Calculated properties

Pt3Al [I4/mcm], r2SCAN structure by LAK (remark: the lattice has imaginary phonons at 295 K in one or more functionals) → resistivity–mean free path product for transport along a, constant-λ approximation 11.8 ×10⁻¹⁶ Ω m², ρ₀λ product along c (constant mean free path approximation) 15.3 ×10⁻¹⁶ Ω m², product of bulk resistivity and electron mean free path ρ$_{0λ}$ (constant λ, conductivity averaged over directions) 12.8 ×10⁻¹⁶ Ω m²
amorphous phase of HfSiO$_4$, one Ne atom, diffusion bottleneck of a single cell, in an Hf2Si4O6 ring, centered 1.85 Å from the closest atom of the guest-free glass, closest contact d(Ne–O) = 2.29 Å by r2SCAN on r2SCAN+rVV10 geometries (remark: not checked against measurements; a learned potential made the glass) → E$_a$ for permeation (highest transition state on the easiest route through the glass vs. the free gas) 0.93 eV, E$_a$ for diffusion (highest transition state on the easiest route through the glass vs. the most stable site) 0.95 eV
the gas-phase dissociative electron attachment e⁻ + SiH3Me → SiH3⁻ + CH3 by PBE0-D3(BJ)//ωB97X-D3(BJ) (remark: not checked against measurements) → reaction threshold energy from thermochemistry at 0 K 2.32 eV
gallium phosphide (GaP) [No. 216], coherent twin interface on the (111) plane, ortho-twin, ε$_⊥$ = −3%, work term at constant σ$_⊥$ included by HSE06 on r2SCAN geometries → change in electron potential energy across the fault in the direction of the cation face -0.001 eV